Calculated properties

transition-state theory on r2SCAN+rVV10 run on Si0.5Ge0.5(100) surface with OH on the Si atom and H on the Ge atom of every dimer, on alternating sides of the dimer row, etch step (*Ge)2(*GeH)Si(OH) + HF(g) + H2O(g) → (*Ge)2SiF(OH) + *GeH2 + H2O(g) (HF breaking the Si-Ge dimer bond, with H2O as the proton's relay), reacting Si: initial d(Si-O) = 1.66 Å, d(Si-Ge) = 2.39, 2.39, 2.46 Å, 2.46 Å bond broken, 1.22 nm² supercell (remark: this method missed its lab check on barriers; one random arrangement of the alloy) finished: log10 of the rate constant in s⁻¹ for reaction from the adsorbed state at 25 °C = -3.0, log10 of the rate constant in s⁻¹ for reaction from the adsorbed state at 250 °C = 2.7, log10 of the rate constant in s⁻¹ for reaction from the adsorbed state at 600 °C = 5.6
transition-state theory on RPBE//r2SCAN+rVV10 run on rutile-TiO2(110), adsorbate-free, reaction MeOH → OMe* + H* (dissociative adsorption), A = 1.15 nm² per surface cell (remark: r2SCAN+rVV10 missed its lab check on barriers; sensitive to the slab's thickness) finished: log10 of the rate constant in s⁻¹ from the adsorbed state at 100 °C = 10.7, log10 of the rate constant in s⁻¹ from the adsorbed state at 200 °C = 11.1, log10 of the rate constant in s⁻¹ from the adsorbed state at 300 °C = 11.4, log10 of the rate constant in s⁻¹ from the adsorbed state at 400 °C = 11.5
transition-state theory on rev-vdW-DF2//r2SCAN+rVV10 run on otherwise clean Si(001)-2×1 under +3.0% in-plane strain, reaction SiH2Cl* → SiHCl* + H* (decomposition of an adsorbed fragment; the group's H moves to a surface Si atom that is three or more bonds from its site, and its Si atom bonds to a surface Si atom that is two bonds from its site) at the two atoms of one dimer (Si-SiH2Cl and Si-Cl), A = 2.51 nm² per surface cell (remark: r2SCAN+rVV10 missed its lab check on barriers; a bare dimer is flat rather than buckled in some state; a lower path may exist; on this stretched face a flat dimer may be lower; the reference surface relaxed to a lower form) finished: log k (base 10, s⁻¹), 400 °C = 3.3, log k (base 10, s⁻¹), 600 °C = 5.6, log k (base 10, s⁻¹), 800 °C = 7.0, log k (base 10, s⁻¹), 1000 °C = 8.0
transition-state theory on RPBE//r2SCAN+rVV10 run on α-cristobalite SiO2(101) surface with a single-silanol density of 4.9 nm⁻², reaction O-Ni(iPr-amd)* + N2H4 → O-Ni(NHNH2)* + HiPr-amd (co-reactant's ligand exchange; following O-H* + Ni(iPr-amd)2 → O-Ni(iPr-amd)* + HiPr-amd; the grafted Ni is bonded to one O and one OH of the surface; iPr-amd = N,N'-diisopropylacetamidinato), A = 1.63 nm² per surface cell (remark: r2SCAN+rVV10 missed its lab check on barriers; a higher saddle may lie on the way; a spin crossing wasn't calculated; the products lie above the transition state; the reference surface isn't in its lowest form; the reference surface relaxed to a lower form; the surface rearranged as it relaxed) finished: log10 of the rate constant in s⁻¹ from the adsorbed state at 300 °C = 9.1, log10 of the rate constant in s⁻¹ from the adsorbed state at 400 °C = 9.7
transition-state theory on rev-vdW-DF2//r2SCAN+rVV10 run on otherwise H-passivated Ge(001)-2×1 surface, reaction F* + H* → HF(g) (recombinative desorption) at neighbouring atoms of two dimers in one row (Ge-F and Ge-H), A = 2.56 nm² per surface cell (remark: r2SCAN+rVV10 missed its lab check on barriers; the products lie above the transition state) finished: log k (base 10, s⁻¹), 300 °C = -0.2, log k (base 10, s⁻¹), 400 °C = 1.8, log k (base 10, s⁻¹), 500 °C = 3.3
transition-state theory on HSE06-D3(BJ)//r2SCAN+rVV10 with a CCSD(T) cluster correction run on β-Si3N4(0001) terminated with 6.0 NH2 and 6.0 NH groups per nm², reaction N-H* + SiMe4 → N-SiMe3* + CH4 (first ligand exchange), in-plane supercell area of 1.50 nm² (remark: r2SCAN+rVV10 missed its lab check on barriers) finished: log10 of the rate constant (s⁻¹) for reaction from the adsorbed state at 100 °C = -19.3, log10 of the rate constant (s⁻¹) for reaction from the adsorbed state at 200 °C = -12.6, log10 of the rate constant (s⁻¹) for reaction from the adsorbed state at 300 °C = -8.3, log10 of the rate constant (s⁻¹) for reaction from the adsorbed state at 400 °C = -5.3
transition-state theory on rev-vdW-DF2//r2SCAN+rVV10 run on clean Si(001)-2×1 with −3.0% in-plane biaxial strain, reaction Bi (adatom) + Si (top layer) → Bi (top layer) + Si (adatom) (an adatom's exchange into the top layer), A = 2.22 nm² per surface cell (remark: not checked against measurements) finished: log k (base 10, s⁻¹), 400 °C = 5.2, log k (base 10, s⁻¹), 600 °C = 7.0, log k (base 10, s⁻¹), 800 °C = 8.2, log k (base 10, s⁻¹), 1000 °C = 9.0
transition-state theory on rev-vdW-DF2//r2SCAN+rVV10 run on Cu(111) surface, no adsorbates or surface termination groups, reaction NMe2* + H* → HNMe2 (ligand's removal by adsorbed hydrogen; following HNMe2 → NMe2* + H*), A = 0.88 nm² per surface cell (remark: not checked against measurements) finished: lg(k/s⁻¹), path start → TS, at 100 °C = 2.8, lg(k/s⁻¹), path start → TS, at 200 °C = 5.2, lg(k/s⁻¹), path start → TS, at 300 °C = 6.8, lg(k/s⁻¹), path start → TS, at 400 °C = 7.9
transition-state theory on HSE06-D3(BJ)//r2SCAN+rVV10 run on hydroxylated m-ZrO2(-111) (4.5 bridging OH nm⁻²), reaction O-H* + O-Zr(NEt2)3* → (O)2Zr(NEt2)2* + HNEt2 (later ligand exchange; following O-H* + Zr(NEt2)4 → O-Zr(NEt2)3* + HNEt2; the grafted Zr is bonded to two O of the surface), in-plane supercell area of 1.33 nm² (remark: r2SCAN+rVV10 missed its lab check on barriers; the products lie above the transition state) finished: log10 of the first-order rate constant for barrier crossing in 1/s at 100 °C = -0.3, log10 of the first-order rate constant for barrier crossing in 1/s at 200 °C = 2.5, log10 of the first-order rate constant for barrier crossing in 1/s at 300 °C = 4.3, log10 of the first-order rate constant for barrier crossing in 1/s at 400 °C = 5.5
transition-state theory on r2SCAN+rVV10 run on hydroxylated α-Al2O3(0001), with 15.3 bridging OH per nm², reaction W(CO)6 → W(CO)5* + CO (neutral ligand's displacement), 1.37 nm² cell (remark: not checked against measurements; a lower path may exist) finished: log10 of the rate constant in s⁻¹ from the adsorbed state at 300 °C = -1.1, log10 of the rate constant in s⁻¹ from the adsorbed state at 400 °C = 1.0
transition-state theory on rev-vdW-DF2//r2SCAN+rVV10 run on hydroxylated rutile SnO2(110) with 4.7 terminal and 4.7 bridging OH groups per nm², reaction O-InEt2* + H2O → O-InEt(OH)* + C2H6 (co-reactant's ligand exchange; following O-H* + InEt3 → O-InEt2* + C2H6; the grafted In is bonded to one O and one OH of the surface), A = 1.29 nm² per surface cell (remark: r2SCAN+rVV10 missed its lab check on barriers; a higher saddle may lie on the way; sensitive to the slab's thickness) finished: log10 of the rate constant in s⁻¹ from the adsorbed state at 300 °C = 5.5, log10 of the rate constant in s⁻¹ from the adsorbed state at 400 °C = 6.6
transition-state theory on ωB97M-V//r2SCAN+rVV10 run on hexagonal wurtzite ZnO(0001) surface hydroxylated with 5.6 bridge-bonded OH per nm², reaction O-ZnMe* + H2O → O-Zn(OH)* + CH4 (co-reactant's ligand exchange; following O-H* + ZnMe2 → O-ZnMe* + CH4; the grafted Zn is bonded to one O and one OH of the surface), A = 1.08 nm² per surface cell (remark: r2SCAN+rVV10 missed its lab check on barriers; a lower path may exist; the barrier may be largely the molecule's release from another site; the polar slab has an unscreened field) finished: log10 of the rate constant in s⁻¹ from the adsorbed state at 400 °C = 3.0